Calculated properties

## TiHfSi4 (F222)
GGA-PBEsol results
mean atomic volume: 14.9 Å³/atom

## cubic antiperovskite Rb3OBr
MACE-MPA-0 (machine-learned potential) results
mean atomic volume: 34.3 Å³/atom

## Ga3InPAs3 (Pm)
PBE+D3 results
mean atomic volume: 24.1 Å³/atom

## MoTiW2Se8 (Pmm2)
rev-vdW-DF2 results
mean atomic volume: 21.3 Å³/atom

## ScNaSTe (R3m)
GGA-PBEsol results
mean atomic volume: 23.7 Å³/atom

## GaInSe2 (P3m1)
rev-vdW-DF2 results
mean atomic volume: 27.3 Å³/atom

## Nb3TaN4 (Pmm2)
GGA-PBEsol results
mean atomic volume: 10.6 Å³/atom

## Sn2CuAu (Pnnm)
PBE+D3 results
mean atomic volume: 21.0 Å³/atom